Calculated properties

r²SCAN-D4//ωB97X-D3(BJ) run on gaseous NiH(dmamp), name: (1-dimethylamino-2-methyl-2-propoxo)hydridonickel (remark: the singlet is spin-contaminated, so the true gap may differ much) finished: E_el(S = 0) − E_el(S = 1) = 0.38 eV